LDA on r²SCAN+rVV10 geometries run on short-circuited W(110)/Pca2_1-ZrO₂(001)/W(110) heterostructure, 8 cation planes thick, bcc W strained to fit the film, abrupt single-domain model, polarization counted from cubic fluorite, with 1/2 O added and 1/2 H added for each outermost cation at its top interface, polarized away from the top interface (remark: not checked against measurements; includes any change in the interface's reconstruction) finished: reaction energy for hydroxylating the stoichiometric interface from O₂ and H₂ at 0 K, uncorrected = -4.99 eV per OH added